First-principles data

| formula | space group | method | CBM effective mass [mₑ] |
|---|---|---|---|
| Na2BeGeO4 | P21/c | DFT (r2SCAN) | 0.45 |
| KTmMgBr6 | P-31c | r2SCAN+rVV10 | 1.90 |
| BaAs | P-6m2 | r2SCAN+rVV10 | 0.20 |
| Cs3KSb2O5 | Cm | r2SCAN+rVV10 | 1.00 |
| Rb2ZrTeS2 | Cmcm | r2SCAN+rVV10 | 0.80 |
| C22H12N4 | P-1 | r2SCAN+rVV10 | 4.10 |
| tetragonal magnesium difluoride | - | DFT (r2SCAN) | 0.54 |
| Ca10Si3O12(SO4)3F2 | P-6 | DFT (r2SCAN) | 0.55 |
| CsSr2YBr8 | P2/m | r2SCAN+rVV10 | 7.30 |
| GaAlSe2 | I4/mcm | DFT (r2SCAN) | 0.33 |
| YScNi2Sb2 | Pm | DFT (r2SCAN) | 0.72 |
| MgV2O2F8 | C2/m | r2SCAN+rVV10 | 18.00 |
| NaCu3TiTe4 | P-43m | r2SCAN+rVV10 | 1.90 |
| Pa3IBr7 | P3m1 | r2SCAN+rVV10 | 34.00 |
| MgMn4Si8O22 | P1 | r2SCAN+U | 16.00 |
| C12H24MnN10O8 | P-1 | r2SCAN+rVV10 | 6.90 |
| Sr2ThF8 | I4/mmm | DFT (r2SCAN) | 15.00 |
| BaMoAsO6 | P312 | r2SCAN+U | 7.20 |
| C3H4AgN3 | Pna21 | r2SCAN+rVV10 | 1.00 |
| HgGeF6 | R-3 | DFT (r2SCAN) | 0.58 |
| SrEuBr4 | P2/m | r2SCAN+rVV10 | 0.56 |
| C6H17NO2P2 | P-1 | r2SCAN+rVV10 | 1.20 |
| K2MnGeBr6 | R-3 | r2SCAN+U+rVV10 | 0.58 |
| Rb3LiPu2O6 | C2/m | DFT (r2SCAN) | 13.00 |
| BaMoF6 | R-3 | r2SCAN+U | 35.00 |
| KNa3H4 | I4/mmm | DFT (r2SCAN) | 0.51 |
| MgMn4O8 | Pm | r2SCAN+U | 3.90 |
| zinc tantalate | Imm2 | DFT (r2SCAN) | 0.85 |
| C13H13ClN2O | P-1 | r2SCAN+rVV10 | 3.50 |
| CsSbP2S7 | C2 | r2SCAN+rVV10 | 1.70 |
| NaTlPbCl6 | P-31c | r2SCAN+rVV10 | 6.00 |
| high-pressure rhombohedral Berthollet's salt | - | DFT (r2SCAN) | 1.30 |